{"formula": "L12 ScAl3", "sg": "Pm-3m", "case": "interstitial N", "xc": "r2SCAN", "binding energy Eb of one inserted N atom [eV]": 0.59, "relaxation volume Ω_rel of an interstitial nitrogen atom [Å3]": 5.4, "change in the cell's net magnetic moment due to a single nitrogen interstitial [Bohr magnetons]": 0.00}
{"formula": "Pr12Ni5Tl", "sg": "Immm", "case": "interstitial N", "xc": "r2SCAN", "remark": "in a cell of 18 atoms", "binding energy Eb of one inserted N atom [eV]": 2.87, "relaxation volume Ω_rel of an interstitial nitrogen atom [Å3]": -0.1}
{"formula": "Sc6Pd6CuAl16", "sg": "No. 225", "case": "interstitial N atom (N_i)", "xc": "r2SCAN", "binding energy Eb of one inserted N atom [eV]": 1.76, "relaxation volume Ω_rel of an interstitial nitrogen atom [Å3]": 5.2, "change in the cell's net magnetic moment due to a single nitrogen interstitial [Bohr magnetons]": 0.00}
{"formula": "Ca3Ga", "sg": "No. 62", "case": "interstitial N atom (N_i)", "xc": "r2SCAN", "remark": "in a cell of 16 atoms", "binding energy Eb of one inserted N atom [eV]": 2.57, "relaxation volume Ω_rel of an interstitial nitrogen atom [Å3]": -12.7}
{"formula": "Ti3Cu2Ga", "sg": "Fd-3m", "case": "interstitial N", "xc": "r2SCAN", "remark": "in a cell of 24 atoms", "binding energy Eb of one inserted N atom [eV]": 4.80, "relaxation volume Ω_rel of an interstitial nitrogen atom [Å3]": -0.3}
{"formula": "Ti3Si2", "sg": "No. 186", "case": "interstitial N atom (N_i)", "xc": "r2SCAN", "binding energy Eb of one inserted N atom [eV]": 3.82, "relaxation volume Ω_rel of an interstitial nitrogen atom [Å3]": -2.2, "change in the cell's net magnetic moment due to a single nitrogen interstitial [Bohr magnetons]": 0.02}
{"formula": "Ca47Sc2Al17", "sg": "No. 1", "case": "interstitial N atom (N_i)", "xc": "r2SCAN", "binding energy Eb of one inserted N atom [eV]": 3.82, "relaxation volume Ω_rel of an interstitial nitrogen atom [Å3]": -4.6, "change in the cell's net magnetic moment due to a single nitrogen interstitial [Bohr magnetons]": 4.85}
{"formula": "Th2Ni3", "sg": "No. 63", "case": "interstitial N atom (N_i)", "xc": "r2SCAN", "remark": "in a cell of 20 atoms", "binding energy Eb of one inserted N atom [eV]": 1.99, "relaxation volume Ω_rel of an interstitial nitrogen atom [Å3]": 3.3}
{"formula": "Sc2ZrGa", "sg": "No. 164", "case": "interstitial N atom (N_i)", "xc": "r2SCAN", "binding energy Eb of one inserted N atom [eV]": 3.95, "relaxation volume Ω_rel of an interstitial nitrogen atom [Å3]": 5.6, "change in the cell's net magnetic moment due to a single nitrogen interstitial [Bohr magnetons]": -0.04}
{"formula": "Y2ZrSi2", "sg": "No. 127", "case": "interstitial N atom (N_i)", "xc": "r2SCAN", "binding energy Eb of one inserted N atom [eV]": 3.54, "relaxation volume Ω_rel of an interstitial nitrogen atom [Å3]": -0.8, "change in the cell's net magnetic moment due to a single nitrogen interstitial [Bohr magnetons]": 0.00}
{"formula": "Zr3Si2", "sg": "P4/mbm", "case": "interstitial N", "xc": "r2SCAN", "binding energy Eb of one inserted N atom [eV]": 2.79, "relaxation volume Ω_rel of an interstitial nitrogen atom [Å3]": 3.0, "change in the cell's net magnetic moment due to a single nitrogen interstitial [Bohr magnetons]": 0.00}
{"formula": "Lu15Ga5Sn4", "sg": "No. 63", "case": "interstitial N atom (N_i)", "xc": "r2SCAN", "binding energy Eb of one inserted N atom [eV]": 3.49, "relaxation volume Ω_rel of an interstitial nitrogen atom [Å3]": -7.5, "change in the cell's net magnetic moment due to a single nitrogen interstitial [Bohr magnetons]": 0.00}